First-principles data

We ran MACE-MPA-0 (machine-learned potential) on WMoVCrC2 (P4mm) (remark: without LO-TO splitting) and found that its highest zone-center phonon is 699 cm-1.
When AlB₅P₅As (Pm, #6) (ε = +2% along [010], all other strain components zero) is calculated with r²SCAN (remark: without LO-TO splitting), the highest zone-center phonon is 757 cm-1.